Formula, Symmetry, Theory, Energy above the convex hull [meV per atom], Cohesive energy of the solid [eV per atom], Crystal density [g/cm³]
NbSe2Br2, P-1, r²SCAN+rVV10, 0.0, 3.93, 5.23